Task: estimate the HSE06 result for an antimony-vacancy complex (SbSi–VSi) in Si-I (charge 0, spin 1/2, about Cs symmetry, nucleus: Si with 4 Si at 2.34 to 2.38 Å, 5.92 Å from the atom with the most spin, mean of 2 alike) (remark: the ground state is unsure; the isotropic part lacks core polarization).
Answer: smallest-magnitude principal value of the ²⁹Si hyperfine tensor -9.47 MHz, ²⁹Si A-tensor principal component of second-largest magnitude -9.58 MHz and ²⁹Si HF tensor principal value A_ii (largest in magnitude) -17.8 MHz